DFT results

crystal, symmetry, lab value, functional, remark, result
ordered Hf0.25Zr0.75SnO3, Pc, -, r²SCAN, -, bulk modulus 60 GPa
TiTl4O4, P42/n, -, HSE, -, computed band gap 2.6 eV
Ti5Hf3Sc, P-62m, -, r²SCAN, -, shear modulus 65 GPa; Young's modulus 160 GPa
In8AsP7, F-43m, -, r2SCAN+rVV10, -, density 4.87 g/cm³; energy above competing phases 2 meV/atom; cohesive energy 3.42 eV/atom
ScKO2, R-3m, "density = 3.46 g/cm³ (α-NaFeO2 type, powder)", GGA-PBEsol, -, density 3.59 g/cm³
Ga5Li3N6(0001), R3m, -, r²SCAN, may be polar, surface energy 0.9 J/m2
Zn12Ir3Ru(0001), P-6m2, -, the study of adsorption in HSE06+D4 (starting from r2SCAN's structures), on one of two sides that nearly tie, adsorption energy of CH3 by HSE06+D4 0.61 eV; adsorption energy of C less that of CH3 by HSE06+D4 3.04 eV
Pd6Sr2Si, P-3m1, -, r²SCAN, -, volume 19 Å³/atom